- hydroxylated α-cristobalite SiO₂(101) (single silanols, 4.9 OH/nm²), band of the C-C stretch of CH bonded to two C and Hf (mixed with the rock of CH3 bonded to N; the lower in wavenumber of 2 such; one mode per cell) at the reacting site before the step O-Hf(C5H5)(NMe2)2* → O-HfH(C5H5)(NMe2)* + MeN=CH2 (earlier: HfCp(NMe2)3 binds at O-H and loses NMe2 as HNMe2), 1.6 nm² per periodic cell: r²SCAN+rVV10 (remark: such values missed their lab check in r2SCAN+rVV10) vibrational frequency in the harmonic approximation 1148 cm-1, harmonic freq. (deuterated, H → D) 1089 cm-1